Calculated properties

amorphous In-Ga-Zn-O (In:Ga:Zn = 2:1:3), O atom (bonded to 1 In and 3 Zn; 2.74 Å from the defect) at two interstitial H from a split H2 (charge 0; as one H on metal and a hydroxyl; the metals nearest to either H are Zn at 1.7 Å, Zn at 1.8 Å, Zn at 2.2 Å, In at 2.6 Å and In at 2.8 Å)
functional: r²SCAN
remark: not checked against measurements; a learned potential made the glass; with the core hole its sign may differ
O 1s binding energy shift in the initial-state approximation, relative to the O mean in the pristine film: -0.02 eV
initial-state contribution to the O 1s binding energy shift, referenced to the same atom with no defect present: -0.06 eV

amorphous In-Ga-Zn oxide (In:Ga:Zn = 1:1:2), O atom (bonded to 1 In, 1 Ga and 1 Zn; 3.13 Å from the defect) at interstitial H (charge -1; as H on metal; nearest metals Zn at 1.7 Å, In at 2.0 Å, In at 2.8 Å, Zn at 3.1 Å and Ga at 3.4 Å)
functional: HSE06 on r2SCAN geometries
remark: such values missed their lab check; a learned potential made the glass; usually not the lowest form at this charge
¹⁷O quadrupolar coupling constant C_Q: 5.50 MHz

VN in P-6m2, #187, diffusion of interstitial gallium
functional: r²SCAN
remark: not checked against measurements
migration barrier in all three dimensions: 1.82 eV
highest saddle-point energy along the Ga diffusion path relative to bulk Ga: 12.57 eV

amorphous In-Ga-Zn oxide (In:Ga:Zn = 2:3:1), H atom (neighbours Ga at 1.58 Å (which has 3 O), Ga at 2.10 Å (4 O); nearest O at 2.48 and 2.59 Å) at an O vacancy holding one H (charge +1; as H on metal; the missing O was bonded to 2 Ga and 1 Zn; nearest metals Ga at 1.7 Å, Zn at 2.2 Å, Ga at 2.2 Å, Zn at 2.8 Å and Ga at 3.2 Å)
functional: r²SCAN
remark: such values missed their lab check, which had only other elements; a learned potential made the glass; includes a lasting rearrangement of the glass
²H quadrupole coupling constant C_Q: 0.082 MHz
ηQ: 0.10

Ge(111), with one F on each top Ge atom, etch step (*Ge)3GeF + H2O(g) → (*Ge)3Ge(OH) + HF(g) (H2O replacing F), 1.25 nm² cell
functional: HSE06-D3(BJ)//r2SCAN+rVV10
remark: not checked against measurements
pre-reaction adsorption energy, negative for a bound state: -0.45 eV
ΔE_rxn (separated reactants → separated products): 0.09 eV
reaction energy from the separated reactants to the adsorbed products, before desorption: -0.25 eV
energy change on desorption of the gaseous product: 0.35 eV

β-Ga2O3, defect pair of a nitrogen-on-oxygen substitution and an oxygen monovacancy, at O sites with 4 Ga neighbors (average 2.01 Å) and 3 Ga neighbors (average 1.87 Å), spin moment 1 μB in the +2 charge state and 0 μB in the +1 charge state, with the +1 charge state in a metastable structure
functional: r²SCAN
remark: the host also self-traps holes; such barriers missed their lab check, and real ones can be far lower
hole capture barrier Eb (classical, CCD, initial charge state q = +1): 0.06 eV
Marcus activation energy for hole capture by the defect in charge state +1: 0.05 eV

second transition state in the aqueous oxidation of the Si-Si bond of SiHF2-SiH3 (a cluster model of silicon) by H2O2 with NH3, 3 further explicit waters, etchant at 1 mol/L, its parts already together, multistep oxidation; at this point: Si-O forms, Si-Si breaks, O-O breaks and H transfer
functional: ωB97M-V/SMD//B3LYP-D4
Wiberg index of the scissile Si–Si bond to the leaving group: 0.68
intrinsic atomic orbital partial charge on the central silicon atom: 1.43 e
q_IAO(leaving Si): 0.29 e

InGaZnO4 in P2/m, Li on Zn's site next to interstitial F, Ga and Zn ordered in rows, charge +1, spin 3/2, about C1 symmetry, nucleus: In with 6 O at 2.15 to 2.25 Å, 5.08 Å from the atom with the most spin
functional: PBEsol on HSE06 geometries
remark: the isotropic part lacks core polarization
¹¹⁵In isotropic hyperfine constant: -6.04 MHz
anisotropic ¹¹⁵In hyperfine interaction constant b (A∥ = a + 2b): 0.14 MHz

Si dangling bond bonded to two O atoms and one Si atom near the interface between SiO2 and Si(111), 1.4 Å into the amorphous SiO2 from interface 1, total charge 0, reaction: Si• + H2 → Si-H + H
functional: HISS
remark: one path at one site in one model; an end point may not be fully relaxed; the same calculation in HSE06 missed its lab check
reaction energy at infinite separation of reactants and products: 0.62 eV

wurtzite AlN co-doped with 12.5% Mg and 12.5% Hf on the cation sublattice, with the dopants restricted to every other basal plane, homogeneous ferroelectric switching via the layered hexagonal (h-BN-like) state, Al36Mg6Hf6N48 supercell, zero external stress
functional: HSE06 on r2SCAN+rVV10 geometries
computed Eg (at the transition state): 2.83 eV

Sn at the Σ7 (0001) twist grain boundary in hcp Ru, substituting for Ru, 0.75 solute atoms per nm²
functional: r2SCAN + Landauer transport
remark: this method missed its lab check on pure metals' clean boundaries; may not be converged
change in specific resistance relative to the clean grain boundary: 0.061 fΩ m²
resistance–area product (RA): 0.688 fΩ m²
mean probability of electron backscattering at the interface: 53.7 %
Landauer G/A: 0.7805 ×10¹⁵ S/m²

aqueous-phase scission of the titanium–oxygen bond in Ti(OH)3-OTi(OH)3 (a molecular model for TiO2) by HF, 1 extra explicit water, etchant concentration 1 mol dm⁻³, route on which the metal binds the new group first
functional: r2SCAN-D4/SMD//B3LYP-D4
remark: this method missed its lab check; includes the metal's uptake of water; the metal may hold too few waters; forms with a further bridge, which can be much lower, were left out
Gibbs energy change ΔG for forming the prereaction complex from the separated reactants at 25 °C: 5.1 kJ/mol
free energy at 25 °C of the intermediate with the bond unbroken and a new non-aqua ligand on the metal centre, relative to the isolated reactants: -36.7 kJ/mol
Gibbs energy of the Ti–O cleavage transition state (TS2) at 25 °C measured from the reactants at infinite separation: 26.1 kJ/mol
free energy of the product complex with respect to the isolated reactants at 25 °C: -3.7 kJ/mol

yttrium-doped HfO2, antipolar orthorhombic phase (Pbca), 6.25% of cation sites doped, 1.56% of oxygen sites vacant as compensation, Hf30Y2O63 SQS supercell, one configuration, matched to the polar phase's (001) plane at -2% biaxial strain, own lowest-energy orientation
functional: HSE06 on r2SCAN+rVV10 geometries
remark: not checked against measurements
ΔE_HOMO relative to the polar Pca2_1 film, aligned at the anions: -0.16 eV
CBM relative to the polar Pca21 film's CBM, anion-aligned: 0.39 eV

amorphous indium-zinc oxide (1:3 In:Zn), O atom (bonded to 3 In and 1 Zn; 3.05 Å from the defect) at an O vacancy (charge +2; the missing O was bonded to 4 Zn; nearest metals Zn at 1.5 Å, Zn at 1.9 Å, Zn at 2.8 Å, Zn at 2.9 Å and Zn at 3.0 Å)
functional: r²SCAN
remark: such values missed their lab check; a learned potential made the glass; includes a lasting rearrangement of the glass
¹⁷O quadrupolar coupling constant C_Q: 3.17 MHz
ηQ: 0.62

O vacancy near the interface of HfO2 on SiO2 on Si(110), in a-SiO2, 1.2 Å from the Si(110)/SiO2 interface (top Si face, interface 1), site bonded to 2 Si
functional: HISS
remark: one site in one model; one charge is only metastable; the defect moves or rebonds away from this site; not converged with the cell's size; the same calculation in HSE06 missed its lab check
+1/0 trap level above the silicon valence band edge: -0.82 eV

hydroxylated m-HfO2(-111) with 2.3 terminal and 2.3 bridging OH groups per nm², reaction O-H* + O-AlMe(OiPr)* → (O)2Al(OiPr)* + CH4 (later ligand exchange; following O-H* + AlMe2(OiPr) → O-AlMe(OiPr)* + CH4; the grafted Al is bonded to one O and one OH of the surface), 1.31 nm² surface cell
functional: r2SCAN+rVV10
R(H-C) in the transition-state geometry, new bond: 1.40 Å
d(O–H) at the TS (bond cleaved): 1.30 Å
d(Al–C) at the TS (bond cleaved): 2.10 Å
lower bound on ν‡ (imaginary mode, absolute value): 1360 cm-1

the reaction RhCl(CO)2* → Rh(CO)2* + Cl* on Rh(111) precovered with 5.0 C2H5 per nm², 1.01 nm² cell
functional: harmonic transition-state theory on RPBE//rev-vdW-DF2
remark: the layer rearranges into a higher form than its reference, and a lower one may exist; may be too fast, as any rise to the separated fragments isn't counted
log10(kf/s⁻¹) at 200 °C: 11.8
log10(kf/s⁻¹) at 300 °C: 12.0
log10(kf/s⁻¹) at 400 °C: 12.2

monoclinic ZrO2 in P2_1/c, #14, defect pair of a niobium-on-zirconium substitution and a strontium-on-zirconium substitution, charge 0, spin 1/2, about C1 symmetry, nucleus: Nb with 7 O at 1.83 to 2.30 Å, part of the defect, 3.92 Å from the atom with the most spin
functional: PBEsol on HSE06 geometries
remark: transition-metal guests' couplings missed their lab check; this charge is never the stable one
⁹³Nb Fermi contact hyperfine coupling a_iso: -0.59 MHz
axial part (A∥ − A_iso)/2 of the niobium-93 hyperfine tensor: 0.20 MHz

CHCHC(C)CHCH* dissociation into CHCHCCHCH* and C* on Si-terminated HfSi(210), cell axes b < c < a
functional: RPBE//rev-vdW-DF2
remark: not checked against measurements; the surface itself rearranges
ΔE_rxn (species adsorbed separately): 0.37 eV

amorphous In-Zn oxide (In:Zn = 1:5), Zn atom (bonded to 5 O; 3.96 Å from the defect) at an O vacancy (charge 0; the missing O was bonded to 4 Zn; nearest metals Zn at 1.7 Å, Zn at 1.7 Å, Zn at 1.8 Å, Zn at 2.4 Å and Zn at 3.2 Å)
functional: r²SCAN
remark: not checked against measurements; a learned potential made the glass; with the core hole its sign may differ
Zn 1s binding energy shift in the initial-state approximation, relative to the Zn mean in the pristine film: -0.37 eV
initial-state contribution to the Zn 1s binding energy shift, referenced to the same atom with no defect present: 0.13 eV

SiF3–OSi(OH)3 + H3O⁺(aq) (Si–O acid hydrolysis, SiO2 cluster model), microsolvated by 4 extra waters, 1 mol/L etchant, associative route
functional: ωB97M-V/C-PCM//B3LYP-D4
remark: this method missed its lab check; the change with temperature is unreliable; probably too high, as the hydronium must stay beside the bond
base-10 logarithm of the per-bond Eyring rate in s⁻¹ at 80 °C and an etchant concentration of 1 mol L⁻¹: 1.0
base-10 logarithm of the per-bond Eyring rate in s⁻¹ at 160 °C and an etchant concentration of 1 mol L⁻¹: 1.0

zinc-blende Si0.5Ge0.5, gold-on-silicon substitution, ordered alloy, lowest-energy configuration for each charge state
functional: HSE06
remark: the spin is unsure; not checked against measurements
relaxation volume (charge state -1, electron reservoir at the VBM): 5.1 Å3
relaxation volume in charge state -1 with the Fermi level at the conduction band minimum: 7.9 Å3
lowest (most negative or least positive) strain derivative of the formation energy among defect orientations, (001) biaxial tension, charge state -1, Fermi level at the valence band maximum: -186 meV/%
maximum dE_f/dε over defect orientations for biaxial tensile strain in the (001) plane, q = -1, EF at the VBM: 41 meV/%
minimum ∂E_form/∂ε over orientations, uniaxial tension along [110] with lateral relaxation, charge state -1, Fermi level at Ev: -89 meV/%
maximum strain derivative of the defect formation energy over orientations, uniaxial tension along [110], charge state -1, Fermi level at the VBM: 20 meV/%

surface reaction SiH3N(CH3)2* → SiH2N(CH3)2* + H* on the silicon-terminated (111) face of C54-phase TiSi2 at an initial CH3 coverage of 8.8 per nm², surface cell area 1.36 nm²
functional: rev-vdW-DF2
remark: this method missed its lab check on clean surfaces' barriers; the barrier may be far too high, as the path may not begin at the reactant's lowest pose; the surface itself rearranges; the layer rearranges into a higher form than its reference, and a lower one may exist; may include a further rebuilding of the surface
ETS relative to the gas-phase reactant: 0.72 eV

single antimony adatom at the B-type step edge, with its triangular microfacet, on platinum (111)
functional: r2SCAN+rVV10
remark: this method missed its lab check on barriers; the slab's magnetism may be an artefact
migration barrier on the upper terrace, by hopping: 0.336 eV
energy barrier for hops parallel to the step, at its lower edge: 0.601 eV
hopping barrier for interlayer transport down the step, measured from the upper-edge site: 0.644 eV
saddle-point energy for hopping down the step relative to the terrace-diffusion saddle point: 0.375 eV
push-out barrier for step descent, from the upper edge: 0.612 eV
Ehrlich–Schwoebel barrier for exchange (step-descent saddle energy minus terrace saddle energy): 0.343 eV